[DFT (r2SCAN)] AlGa2Ge (P4/mmm): lowest optical phonon frequency at Γ (imaginary shown as negative) = -61.11 1/cm
[MS-PBEl] SrMn2As2 (#139), pressurized to 0.5 GPa: calculated band gap = 0.3 eV
[DFT (PBEsol)] Fr6Te2SeS (P3) (remark: without LO-TO splitting): maximum zone-center phonon frequency (no LO-TO splitting) = 361 1/cm
[DFT-LDA] ordered KCsS0.5Se0.5 (#99): ΔEf = -1.0 eV/atom
[DFT-LDA] TaCo2Al (Fm-3m), -2.25% biaxial strain in the (001) plane (remark: doubtful; without LO-TO splitting): maximum zone-center phonon frequency (no LO-TO splitting) = 344 1/cm
[DFT (r2SCAN)] Pb4CdSTe4 (#166), ε_biax = -1.6% in the (0001) plane (remark: without LO-TO splitting): maximum zone-center phonon frequency (no LO-TO splitting) = 194 1/cm
[DFT (r2SCAN)] Ni3Al2Si (#123): electronic DOS in a window of about ±0.2 eV centered on the Fermi energy = 0.321 states/eV per atom
[PBE0] LiOH (#40): calculated band gap = 7.3 eV